Ru(0001), with a quarter layer of O in hcp hollows (2×2) versus amorphous SiO2 with 4.1 OH per nm², initial uptake of tricarbonyl(trimethylenemethane)ruthenium with no inhibitor, P_prec = 10 Pa
functional: transition-state theory on r²SCAN+rVV10 (no better than guessing on published processes)
remark: this method missed its lab check on sticking probabilities; first steps on ideal surfaces, not a film's selectivity; one patch of a glass that a learned potential made; the reference surface relaxed to a lower form; the slab has a lower form; this approach missed its lab check on selectivity; uptake on O-covered Ru may be too high
log10 of the uptake rate on O-covered Ru over that on SiO2 (150 °C): 7.6